Calculated properties

the aqueous oxidation of the Si-H bond of Si(SiH3)(PH2)(OH)-H (a cluster model of silicon with phosphorus) by H2O2 (stepwise oxidative pathway, 1 M etchant, 3 added explicit waters) was studied in r2SCAN-D4/SMD//B3LYP-D4 (remark: this method missed its lab check; the change with temperature is unreliable), where its log10 of the Eyring rate per bond in s⁻¹ (80 °C, 1 mol/L of etchant) equals 1.6.

the aqueous cleavage of the W-O bond of WO2(OH)-OWO2OH (a cluster model of WO3) by OH⁻ (4 further explicit waters, etchant at 1 mol/L, hydrolysis) was studied in PBE0-D3(BJ)/SMD//B3LYP-D4 (remark: this method missed its lab check; the change with temperature is unreliable; the metal has fewer neighbors than in many solids, so may react far more easily than its film; the metal may hold too few waters; ωB97M-V's barriers on metals are below measured ones; forms with a further bridge, which can be much lower, were left out), where its log10 of the Eyring rate per bond in s⁻¹ (80 °C, 1 mol/L of etchant) equals 7.7.

the aqueous cleavage of the Ge-H bond of GeH(GeH3)2-H (a cluster model of germanium) by water (helped by H3PO4) (3 extra explicit H2O, [etchant] = 1 M, direct route, no adduct) was studied in ωB97M-V/C-PCM//B3LYP-D4 (remark: this method missed its lab check; the change with temperature is unreliable; ωB97M-V's barriers for Ge and SiGe are far above those from measured etch rates), where its log10 of the Eyring rate per bond in s⁻¹ (80 °C, 1 mol/L of etchant) equals -14.6 and its log10 of the Eyring rate per bond in s⁻¹ (160 °C, 1 mol/L of etchant) equals -11.3.

the aqueous cleavage of the Si-C bond of Si(OH)3-CH=CH2 (a cluster model of a low-k film, as made or after a plasma) by OH⁻ (3 extra explicit H2O, [etchant] = 1 M, associative pathway) was studied in LC-ωPBE-D3(BJ)/SMD//B3LYP-D4 (remark: this method missed its lab check; the change with temperature is unreliable; B3LYP-D4 and ωB97M-V disagree, so the saddle may be misplaced), where its log10 of the Eyring rate per bond in s⁻¹ (80 °C, 1 mol/L of etchant) equals -6.0.

the aqueous cleavage of the Si-Si bond of Si(OSiH3)2(SiH3)-SiH3 (a cluster model of silicon under its native oxide) by water (model with 3 extra explicit waters, reacting directly in pure water without forming an adduct) was studied in ωB97M-V/C-PCM//B3LYP-D4 (remark: this method missed its lab check; the change with temperature is unreliable), where its log10 of the Eyring rate per bond in s⁻¹ (80 °C, in pure water) equals -3.5 and its log10 of the Eyring rate per bond in s⁻¹ (160 °C, in pure water) equals -2.0.

Within PBE0-D3(BJ)/SMD//B3LYP-D4, the aqueous cleavage of the Ge-O bond of Ge(OH)3-OSiH3 (a cluster model of SiGe's oxide) by Cl⁻ (3 further explicit waters, etchant at 1 mol/L, associative path) (remark: this method missed its lab check; the change with temperature is unreliable) is found to have a log10 of the Eyring rate per bond in s⁻¹ (80 °C, 1 mol/L of etchant) of -0.1.

Within r2SCAN-D4/SMD//B3LYP-D4, the aqueous cleavage of the Si-O bond of Si(OH)-O at a corner of the cage Si4O6, whose other corners bear H (a cluster model of SiO2) by HF with H3O⁺ (3 additional explicit water molecules, 1 M preassociated etchant, associative pathway) (remark: this method missed its lab check; the change with temperature is unreliable) is found to have a log10 of the Eyring rate per bond in s⁻¹ (80 °C, 1 mol/L of preassociated etchant) of 4.6.

the aqueous cleavage of the Si-O bond of Si(OSiH3)(OH)2-OSiH3 (a cluster model of SiO2) by H2F3⁻ (3 further explicit waters, etchant at 1 mol/L, associative path) was studied in PBE0-D3(BJ)/SMD//B3LYP-D4 (remark: this method missed its lab check; the change with temperature is unreliable), where its log10 of the Eyring rate per bond in s⁻¹ (80 °C, 1 mol/L of etchant) equals 2.5.

Within PBE0-D3(BJ)/SMD//B3LYP-D4, the aqueous cleavage of the Ga-N bond of Ga(OH)2(H2O)-NHGa(OH)2(H2O) (a cluster model of GaN) by H3PO4 (3 further explicit waters, etchant at 1 mol/L, a path on which the metal first binds the new group) (remark: this method missed its lab check; the change with temperature is unreliable; the metal has fewer neighbors than in many solids, so may react far more easily than its film; the metal may hold too few waters; ωB97M-V's barriers on metals are below measured ones; forms with a further bridge, which can be much lower, were left out) is found to have a log10 of the Eyring rate per bond in s⁻¹ (80 °C, 1 mol/L of etchant) of 3.1 and a log10 of the Eyring rate per bond in s⁻¹ (160 °C, 1 mol/L of etchant) of 5.0.

Si-Si oxidation by H2O2(aq) at SiH2-Si (edge of H-passivated Si10 cage, Si(100) cluster model) (stepwise oxidative pathway, 1 M etchant, 3 added explicit waters) was studied in LC-ωPBE-D3(BJ)/SMD//B3LYP-D4 (remark: this method missed its lab check; the change with temperature is unreliable; a lower path may exist), where its log10 of the Eyring rate per bond in s⁻¹ (80 °C, 1 mol/L of etchant) equals -10.8.

the aqueous cleavage of the Al-O bond of [Al(H2O)5-OH2]³⁺ by water (H₂O/H₂O exchange in pure water, 3 explicit waters in addition to the reactants) was studied in r2SCAN-D4/SMD//B3LYP-D4 (remark: this method missed its lab check; the change with temperature is unreliable; continuum solvation is poor at so high a charge; ωB97M-V's barriers on metals are below measured ones), where its log10 of the Eyring rate per bond in s⁻¹ (80 °C, in pure water) equals 4.5 and its log10 of the Eyring rate per bond in s⁻¹ (160 °C, in pure water) equals 6.1.

the aqueous cleavage of the Si-N bond of Si(NH2)3-NHSiF3 (a cluster model of silicon nitride) by F⁻ (3 further explicit waters, etchant at 1 mol/L, associative path) was studied in LC-ωPBE-D3(BJ)/SMD//B3LYP-D4 (remark: this method missed its lab check; the change with temperature is unreliable; ωB97M-V's Si-N barriers are far below those from measured etch rates), where its log10 of the Eyring rate per bond in s⁻¹ (80 °C, 1 mol/L of etchant) equals -2.3.